First-principles data

Calculations on VOF in P2$_1$/c with r2SCAN+U yield an atomic volume of 11.0 A^3/atom.